formula  symmetry  functional  result
LuZrPSe  R3m  PBEsol  minimum optical phonon frequency ω_min at the Γ point (imaginary modes negative) 127.5 cm-1; 300 K lattice-scattering resistivity in the basal plane 37.00 μΩ·cm; phonon contribution to the c-axis resistivity at 300 K 83.57 μΩ·cm; EPC constant λ 0.207; electron mean free path at 300 K 9.400 nm
BaAuO2  C2/m  HSE06  computed energy gap 2.81 eV